First-principles data

1. RhSn2 (space group Fm-3m): r2SCAN bulk modulus 114 GPa
2. barium strontium mercury silicide BaSrHgSi (space group No. 216): BEEF-vdW bulk modulus 30 GPa
3. CuIr7 intermetallic (space group No. 225): SevenNet-0 (machine-learned potential) bulk modulus 297 GPa
4. YOBr (space group No. 166): HSE06+D3 bulk modulus 33 GPa
5. IrNi2Si4 (space group R-3m): HSE06 bulk modulus 180 GPa
6. Cr5Al intermetallic (space group No. 12): PET-OMat-S (machine-learned potential) bulk modulus 155 GPa
7. Zn3P2O8 (space group No. 2): r2SCAN bulk modulus 87 GPa
8. Ti3Mo4 (space group I4/mmm): PBEsol bulk modulus 186 GPa